DFT results

GaAs (gallium arsenide), P_Ga center, charge +1, spin 1/2, about C3v symmetry, nucleus: As with 4 Ga at 2.45 Å, 7.99 Å from the atom with the most spin, mean of 6 alike
functional: HSE
remark: rough, as it's sensitive to the k-mesh; the isotropic part lacks core polarization; in a test radical the isotropic part was over 25% off the all-electron value
A_iso(⁷⁵As): 18.9 MHz
⁷⁵As anisotropic hyperfine constant b (A∥ = a + 2b): 0.47 MHz